(10-10) wurtzite AlP surface (P63mc, no. 186), 16.7 Å slab
functional: PBE+D3(BJ)
electron affinity χ: 3.75 eV

BaB2S4 (Cc, no. 9), neutral B self-interstitial, 28 atoms/cell
functional: rSCAN
net spin magnetization integrated over the cell: 1 μ_B
largest local spin magnetic moment μ_spin: 0.121 μ_B

InGaAl4As6 (P2, no. 3), Sb on the As site (next to 4 Al), 1 of 12 replaced
functional: PBE0
calculated max. energy gap near E_F: 2.535 eV
calculated highest occupied to lowest unoccupied eigenvalue gap: 2.535 eV

ordered Cd0.6Zn0.4Se0.8Te0.2 (Cm, no. 8)
functional: PBE+D3
remark: doubtful: it includes the strain energy of another functional's geometry
formation energy per atom: -0.54 eV atom⁻¹

Ga5AlN6 (Cm), neutral N vacancy (site 1 of 6), 36-atom cell, from the pure elements
functional: PBE
remark: doubtful: it includes the strain energy of another functional's geometry
formation energy: 4.37 eV

TaWSe2Te2 (P3m1, no. 156), neutral Se vacancy defect (next to 3 W), 24 atoms/cell
functional: SCAN
remark: doubtful: the cells may differ in a second way, such as a distortion that only some of them made, so their differences needn't come from the stated change
average DOS within approximately ±0.4 eV of the Fermi level: 0.438 states/eV per atom

ordered Cd0.5Hg0.5Te (Cm, no. 8)
functional: Stillinger-Weber (force field)
G_VRH: 17.04 GPa
polycrystalline Young's modulus (Hill): 45.09 GPa
ν_H: 0.323
polycrystalline longitudinal sound velocity: 3.058 km s⁻¹
polycrystalline shear wave velocity: 1.563 km s⁻¹
elastic-constant Debye temperature T_D: 161.2 K

SiO2, film, in (10-10) orientation,, ~7 Å thick, outermost O replaced by Se
functional: r2SCAN+D3(BJ)
valence band maximum below the vacuum level: 6.39 eV